1. La5GaSe4 in I4/m, #87: hybrid DFT (HSE06) (remark: doubtful: it includes the strain energy of another functional's geometry) heat of formation -1.93 eV atom⁻¹
2. AlGaTeSe4 in I-4: PET-OMAD-S (machine-learned potential) heat of formation -0.50 eV atom⁻¹